Calculated properties

compound  symmetry  case  method  result
Zn$_{2}$SeMoO$_{7}$  No. 4  nitrogen atom occupying an oxygen lattice site (site 6 of 7), 1-in-28 replacement  r²SCAN  substitution energy E$_{sub}$ 4.92 eV
RuSn$_{2}$  No. 140  (100) facet, film thickness 15.9 Å  PET-MAD-S 1.6 (machine-learned potential)  specific surface energy 1.11 J m⁻²
arsenopyrite-type RhP$_{2}$  -  (100) facet, film thickness 10.6 Å  rSCAN  IP 5.45 eV
Cd4Zn3S5Te2  R3m  neutral Te-on-Cd antisite (site 2 of 4), 42-atom cell  PBE0  theoretical largest gap near E$_{F}$ 1.337 eV; theoretical ε(lowest unoccupied) − ε(highest occupied) 1.337 eV
SnTeS  No. 105  -  r²SCAN+D3(BJ)-ATM  theoretical E$_{g}$ 0.00 eV
CaYAuGe  No. 216  (110) facet, film thickness 7.5 Å  PBEsol  specific surface energy 0.88 J m⁻²
MgAl2O4  I41/amd  H substituting for O, 1 in 16  r²SCAN  cell length a 5.718 Å; lattice constant c 8.127 Å; per-atom volume change ΔV/V$_{0}$ 0.759 %
Ga$_{7}$As$_{5}$Sb$_{2}$  No. 1  neutral arsenic-on-antimony antisite defect (site 2 of 2), 28 atoms/cell  HSE06  theoretical largest gap near E$_{F}$ 0.759 eV; theoretical ε(lowest unoccupied) − ε(highest occupied) 0.759 eV